Simulation summary

formula	space group	functional	remark	E<sub>form</sub> [eV atom⁻¹]	experiment
rhombohedral Ba<sub>2</sub>Au<sub>6</sub>ZnGa	#166	DFT-HSE06	doubtful: it includes the strain energy of another functional's geometry	-0.5	-
tetragonal Zr<sub>4</sub>IrPt	#124	DFT-r2SCAN	-	-0.8	-
tetragonal Np<sub>2</sub>Pd<sub>2</sub>In	#127	DFT-PBEsol	not the ground state	0.0	-
orthorhombic Mg<sub>2</sub>Co<sub>4</sub>AsP<sub>3</sub>	#38	DFT-PBEsol	-	-0.6	-
tetragonal Cs<sub>2</sub>MgI<sub>4</sub>	#139	r2SCAN+rVV10	-	-1.8	-
trigonal RhCu<sub>3</sub>Al<sub>6</sub>	#156	DFT-r2SCAN	-	-0.4	-
tetragonal Ta<sub>2</sub>NbMo<sub>3</sub>	#123	DFT-r2SCAN	-	-0.2	-
hexagonal Co<sub>3</sub>Ag	#187	DFT-r2SCAN	-	0.3	-
orthorhombic Y<sub>3</sub>Ni<sub>2</sub>Si<sub>2</sub>	#71	MACE-MPA-0 (machine-learned potential)	-	-0.7	-
monoclinic Al<sub>5</sub>Ga<sub>3</sub>Sb<sub>4</sub>As<sub>4</sub>	#8	DFT-PBEsol	-	-0.1	-
monoclinic Pb<sub>2</sub>HfZr<sub>5</sub>O<sub>14</sub>	#6	SevenNet-l3i5+D3(BJ) (machine-learned potential)	-	-3.0	-
Ba6Au3AsP2	Immm	DFT (LDA)	doubtful: it includes the strain energy of another functional's geometry	-0.9	-
monoclinic Mg4Zn4TeSSe6	Cm, #8	DFT-PBEsol	-	-0.9	-
rhombohedral CoCu<sub>6</sub>Al	#166	DFT-PBEsol	-	0.0	-
trigonal AlSiO<sub>3</sub>	#162	DFT-HSE06	-	-2.8	-
rhombohedral Ca<sub>3</sub>Ni<sub>7</sub>Ge<sub>2</sub>	#166	MACE-MPA-0 (machine-learned potential)	-	-0.3	-
KSrBr3	R-3	DFT-r2SCAN	-	-2.3	-
Ta3V3FeIr	R3	r2SCAN+rVV10	-	-0.2	-
monoclinic Ba<sub>2</sub>ZnO<sub>3</sub>	#15	DFT-HSE06	-	-2.3	-
rock-salt SrS	Fm-3m	MS2	doubtful: it includes the strain energy of another functional's geometry	-2.4	formation enthalpy -108.1 kcal/mol (NaCl type)
monoclinic Hg<sub>2</sub>MnTcF<sub>12</sub>	#12	BEEF-vdW	doubtful: it includes the strain energy of another functional's geometry	-1.9	-
Pd2CoCuIn8	I4/mmm	PET-OMat-S (machine-learned potential)	-	-0.2	-
orthorhombic AgAlS<sub>2</sub>	#33	DFT (LDA)	doubtful: it includes the strain energy of another functional's geometry	-0.8	-
orthorhombic Hf<sub>4</sub>Zr<sub>2</sub>AlAs<sub>2</sub>	#38	PET-OMat-S (machine-learned potential)	-	-0.6	-
tetragonal InGa<sub>2</sub>Te<sub>4</sub>	#121	PET-OMAD-S (machine-learned potential)	doubtful: it relaxed to a cell whose proportions differ from the given one's by over 8%	-0.2	-
tetragonal LaRh<sub>2</sub>P<sub>2</sub>	#129	r2SCAN+SOC	-	-1.2	-
monoclinic Ir<sub>3</sub>Zn<sub>7</sub>	#12	DFT-r2SCAN	-	-0.2	-
orthorhombic InGa<sub>4</sub>P<sub>4</sub>Sb	#44	DFT-r2SCAN	-	-0.4	-
trigonal CsGaBiH	#156	DFT-PBEsol	-	-0.3	-
A15 V3Pd	Pm-3n	DFT-HSE06	-	-0.2	-
Hf2TeS3	P-3m1	PET-MAD-S 1.6 (machine-learned potential)	doubtful: it includes the strain energy of another functional's geometry	-1.6	-
hexagonal TaW<sub>2</sub>	#194	DFT-r2SCAN	-	0.1	-